crystal  space group  observed  theory  remark  net magnetic moment μ [μ_B/atom]
B2O3  Cmcm  -  r2SCAN meta-GGA  -  0.0
TcFeSr2O6  I4/m  -  r2SCAN+U  -  0.3
BaB2O4  R-3  -  r2SCAN meta-GGA  -  0.0
LiBi2OsO6  R3  -  HSE06 hybrid DFT  -  0.0
Be3Ni3Sc4Si2  Amm2  -  DFT (PBE)  -  0.0
La4Si2Bi  I-42d  -  r2SCAN meta-GGA  -  0.0
CrSrNaH6  F-43m  -  r2SCAN meta-GGA  -  0.0
InAg3Tl2Te4  Pmn2_1  -  r2SCAN+rVV10  -  0.0
FeCr2S4  C2/m  FeCr2S4 (spinel, Fd-3m): saturation moment per atom = 0.214 μB  r2SCAN+rVV10  -  0.0
CsBaTa2S6  P-3m1  -  r2SCAN meta-GGA  -  0.0
CoLiRb2F6  R-3m  -  r2SCAN+U  the magnetic order is undecided  0.0
Ir4LuB4  P4_2/n  -  r2SCAN meta-GGA  -  0.0
Ni2YB2C  I4/mmm  -  r2SCAN meta-GGA  -  0.0
ordered Hf0.5Zr0.5O2  Pc  -  r2SCAN meta-GGA  -  0.0
CrY3O4Se2  P-3m1  -  r2SCAN+rVV10  the magnetic order is undecided  0.3
NiSc5Si4  Cmcm  -  r2SCAN meta-GGA  -  0.1
HgTl2Se4  I-4  -  r2SCAN+rVV10  -  0.0
Fe2CoAs3  Cmc21  -  r2SCAN meta-GGA  -  0.0
AuCu4Sc  F-43m  -  r2SCAN meta-GGA  -  0.0
SnRbF3  R3m  -  r2SCAN meta-GGA  -  0.0
V2Tl4O7  P-3m1  -  r2SCAN+U  -  0.0
CoTiB  Pnma  -  DFT (PBE)  -  0.0
TiNa2As2  Ibam  -  DFT (PBE)  -  0.0
InZr2Hf2  P2_1/m  -  r2SCAN meta-GGA  -  0.0
Cu3BrCl2  P3m1  -  r2SCAN+rVV10  -  0.0
La2NH3  P-3m1  -  r2SCANh  -  0.0
Mg2MnWO6  R3  -  HSE06 hybrid DFT  -  0.0
CdPbSe2  Pnma  -  r2SCAN+rVV10  -  0.0
thiospinel Co2ZnS4  -  -  DFT (PBE)  -  0.0
ZnCN2  R-3m  -  r2SCAN meta-GGA  -  0.0
CuMnBr4  P2/c  -  r2SCAN+U+rVV10  -  0.7
SrNiO2  Cmcm  -  r2SCAN+U  -  0.0